| Formula | Case | Method | Remark | In 1s XPS binding energy shift (initial-state approximation) referenced to the mean of all In sites in the defect-free film [eV] | Initial-state chemical shift of the In 1s XPS binding energy from the same atom's defect-free value [eV] |
|---|---|---|---|---|---|
| amorphous InZnO_x (In/Zn = 2/1) | In atom (bonded to 6 O; 3.08 Å from the defect) at an O vacancy holding one H (charge -1; as H on metal; the missing O was bonded to 3 In; nearest metals In at 1.9 Å, In at 2.0 Å, In at 2.7 Å, Zn at 3.0 Å and Zn at 3.1 Å) | r²SCAN | not checked against measurements; a learned potential made the glass; it may ionize in a larger cell; metals trap two of the electrons, and in HSE06 such forms are almost never as stable as charge +1; without the cell's charged background, about 0.2 eV higher per unit of positive charge; with the core hole its sign may differ | 0.26 | -0.18 |